Sr4Fe3MoO12 (P4/mmm) by r²SCAN+U shifted to the HSE06 gap → refractive index at long wavelengths 2.67, electronic permittivity 7.12, refractive index at 589 nm 2.14, birefringence at long wavelengths 0.420, birefringence at 589 nm 0.647, onset of direct absorption at 1 per μm 1.24 eV
Y3IrSi2 (Pnma) by r2SCAN → volume 22.7 Å³ per atom
C13H14ClN3O3 (P-1) by HSE06 → computed least direct gap 4.38 eV, computed band gap with spin-orbit coupling 4.38 eV
HgSn2Bi2 (C2/m) by r²SCAN+rVV10 → interband ε2 (3 eV) 9.5, interband ε2 (5 eV) 2.5
VS4I (P-1) by r²SCAN+rVV10 → mean Bader basin volume (V) 8.7 Å³, mean Bader basin volume (S) 24.6 Å³, mean Bader basin volume (I) 42.1 Å³
LaPd3Se4 (Pm-3n) by r2SCAN → absorption of a small sphere in water (400 to 700 nm) 18 μm²/μm³, absorption of a small sphere in water (700 to 1350 nm) 5.1 μm²/μm³
Y3FeGa3Ge2 (P-62m) by r2SCAN → quadrupole coupling size (Ga) 39.2 MHz, highest NQR line (Ga) 19.6 MHz, field gradient Vzz (Ge) -9.92 ×10²¹ V/m², field gradient's asymmetry (Ge) 0.00, quadrupole coupling size (Ge) 47.0 MHz, highest NQR line (Ge) 7.84 MHz
KBiP4O12 (P2_1/c) by r2SCAN → nearest neighbours (P–O) 1.49 Å, nearest neighbours (Bi–O) 2.35 Å, nearest neighbours (K–O) 2.72 Å
LaPd3B (P4mm) by r2SCAN → colour CIELAB (L*) 76, colour CIELAB (a*) 5, colour CIELAB (b*) 2, colour CIELAB (C*) 5
Mn5SiP2 (Immm) by r2SCAN → nearest neighbours (Mn–P) 2.32 Å, nearest neighbours (Mn–Si) 2.61 Å
SrIn2USe4 (P2/m) by r²SCAN+rVV10 → hole mass (normal to the ab plane) 0.59 m_e, hole mass (along b) 0.77 m_e, hole mass (along a) 2.2 m_e
CaGe3Cl8 (Cm) by r²SCAN+rVV10 → energy above hull 100 meV/atom, cohesive energy 3.40 eV/atom, density 2.53 g/cm³